According to DFT (PBE), orthorhombic Y₂CoZn₄Pb₄ (Pmm2) has an enthalpy of formation of -0.14 eV per atom.

At the PET-OMat-S (machine-learned potential) level, rock-salt erbium monosulfide (remark: not the ground state) shows an enthalpy of formation of -1.96 eV per atom.